Simulation summary

formula  symmetry  case  theory  remark  result
AlCNNb  P3m1  neutral Al_C, periodic cell with 36 atoms  HSE06 hybrid DFT  -  electronic DOS in a window of about ±0.4 eV centered on the Fermi energy 0.285 states/eV per atom
Ga2PdSc4Zn  -  (11-20) surface slab, approx. thickness: 9 Å, orientation: {110} (parent cubic basis), substitution: Sn for outermost Ga  r2SCAN meta-GGA  -  work function 4.23 eV
Ba6PdSr2  Fm-3m  -  r2SCAN meta-GGA  -  a 12.84 Å
Ge4Si  I41/amd  neutral Si vacancy, 50-atom cell  r2SCAN meta-GGA  doubtful  net spin magnetic moment per cell 0.250 μB; maximum local spin moment 0.019 μB
InNTi3  R-3m  Bi_Ti, 1-in-21 replacement  SOGGA11  -  calculated HOMO-LUMO energy gap ΔEHL 0.000 eV
Mn4Nb5W  P4/mmm  (110) facet, 4.3 Å thin film  r2SCAN+rVV10  -  work function 4.42 eV
Cs2MnO4Rb  Imm2  (100) facet, 9.4 Å thin film  HISS  -  total magnetic moment per atom 0.25 μB per atom
Hf2N  Pnnm  (010) facet, 13.6 Å thin film  r2SCAN meta-GGA  -  mean nearest-neighbor separation 2.195 Å; slab thickness between the outermost nuclei 12.54 Å; shortest interatomic contact 2.077 Å
Au3Sb2  Pbam  (010) surface, 12.6 Å film  DFT (PBEsol)  doubtful  electronic DOS in a window of about ±0.2 eV centered on the Fermi energy 0.348 states/eV per atom
Zr5MnSb3  P63/mcm  W substituting for Zr (8-fold site), 1 in 20  PBEsol+DMFT  -  largest persistent d-electron local moment in the paramagnet 3.007 μB; max. instantaneous d moment 3.301 μB
C6Si5Sn  P-4m2  Ga_Sn, 1-in-4 replacement  HSE06 hybrid DFT  -  calculated maximum gap around the Fermi energy 1.582 eV; calculated HOMO-LUMO energy gap ΔEHL 0.000 eV
Ag2Cu2O3  Fddd  N_O (next to 4 Cu), 1-in-12 replacement  DFT (PBEsol)  -  energy of substitution 2.44 eV
MgYAl  P63/mmc  (10-10) surface, 4.4 Å film  SOGGA  -  electronic DOS in a window of about ±0.2 eV centered on the Fermi energy 1.055 states/eV per atom
Hf2PtS3Se3  Cm  isolated sheet, 2L  r2SCAN+rVV10  doubtful  ionization potential 5.98 eV
AlIn2Sb3  Pmmn  (100) facet, 10.0 Å thin film  HSE06 hybrid DFT  doubtful: it includes the strain energy of another functional's geometry  surface energy per unit area 0.33 J/m²
NiCN2  Cmcm  P substituting for N, 1 in 16  PBEsol+DMFT  -  largest persistent d-electron local moment in the paramagnet 1.719 μB; max. instantaneous d moment 1.806 μB
Cu3Ge2Sr  C2/m  (100) facet, 14.2 Å thin film  r2SCAN+D3(BJ)+SOC  -  work function 3.62 eV
Cs2NiRh2S4  Fmmm  (110) facet, 7.6 Å thin film  DFT-LDA  -  electronic DOS in a window of about ±0.2 eV centered on the Fermi energy 0.951 states/eV per atom; electron spin polarization in an energy window around EF 7.86 %; maximum local spin moment 0.478 μB
Hg3Se2Te  Cc  -  r2SCAN meta-GGA  -  formation energy -0.23 eV/atom
GaIr4Y4  C2/m  neutral V_Y (6-fold site), 27-atom supercell, referenced to the pure elements  TM  doubtful: it includes the strain energy of another functional's geometry  formation energy 4.42 eV
Al5As3Sb2  Cm  (010) facet, 4.2 Å thin film  DFT (PBEsol)  -  electron affinity 3.81 eV
Ag3AsS4  Pmn2_1  (100) facet, 7.7 Å thin film  r2SCAN+D3(BJ)-ATM  -  ionization potential 5.99 eV
BrF6K  R-3m  (11-20) facet, 7.7 Å thin film  HSE06 hybrid DFT  -  calculated E_gap 5.43 eV
Cu5NiPt2  R3m  (11-20) facet, 6.6 Å thin film  optB88-vdW  -  electronic DOS in a window of about ±0.2 eV centered on the Fermi energy 0.822 states/eV per atom; maximum local spin moment 0.703 μB